Calculated properties

Co₃Fe₂PtRe₄ (space group P4mm) | HSE | density of states N(E) averaged over approximately EF ± 0.2 eV 0.484 states/eV per atom | near-EF spin polarization 9.05 % | largest local magnetic moment (spin contribution) 3.007 μB
Au₄BSi (space group C2/m) | r2SCAN-L (remark: doubtful: it includes the strain energy of another functional's geometry) | ΔEf 0.37 eV per atom
Sn3Ge7Pb2 (space group Cm) | r²SCAN | ρ_calc 6.161 g cm⁻³ | average nearest-neighbor distance ⟨dNN⟩ 2.570 Å | lattice parameter along the a axis 16.12 Å | cell parameter along the b axis 4.311 Å | c 10.33 Å | conventional unit-cell parameter β 106.1 °
Zn2SnAs3 (space group Cm) | r²SCAN | ΔEf -0.19 eV per atom
BiFeO₆Tl₂ (space group R3) | PBEsol+DMFT (remark: not the ground state) | long-time d-shell moment in the paramagnet (maximum over sites) 4.712 μB | max. instantaneous d moment 4.740 μB
Sr3Bi2Se6 (space group R-3m) | MACE-MPA-0+D3(BJ) (machine-learned potential) (remark: without LO-TO splitting) | ω_max(Γ) 196 cm-1
AlErO₈P₂ (space group I4̄m2) | GGA-PBEsol (remark: doubtful: the run may have ended in a false, metastable or unconverged electronic or spin state) | ΔEf -2.66 eV per atom
LuI3 (space group P63/m) | rev-vdW-DF2 | computed electronic band gap 2.18 eV; vs experimental value: LuI3 (R-3): band gap = 4.2 eV
CdI₄Ti₂ (space group C2/m) | GGA-PBEsol | cell volume per atom 32.3 Å3/atom
Mg₄O₈SnTi (space group P1̄), -0.5% isotropic strain within the (001) plane | HSE | computed minimum direct energy gap 4.336 eV
Ca₂Sb₂Sr₂Te (space group I4/mmm) | MS1 | average electron effective mass 0.14 m0
CdSe₄Zn (space group P2₁/c), strained +4.5% in shear between [001] and [010] | HSE | average nearest-neighbor distance ⟨dNN⟩ 2.476 Å | shortest Se–neighbor distance in the first coordination shell 2.350 Å | longest Se–neighbour distance in the first coordination sphere 2.845 Å
Mo₃S₆SnTe₂ (space group P3m1) | rev-vdW-DF2 | ΔEf -0.55 eV per atom
KBaBi (space group P-62m) | r²SCAN | computed minimum direct energy gap 0.709 eV
OSc₂Zn (space group R3̄m) | HSE12 (remark: without LO-TO splitting) | ω_max(Γ) 394 cm-1
Ga₄ScTa₂ (space group I4/mmm), -1.5% isotropic strain within the (001) plane | SevenNet-l3i5 (machine-learned potential) | cell volume per atom 17.5 Å3/atom